Simulation summary

MACE-MPA-0 (machine-learned potential) gives Al<sub>2</sub>AsBSb<sub>2</sub> in No. 8 a bulk modulus of 69 GPa.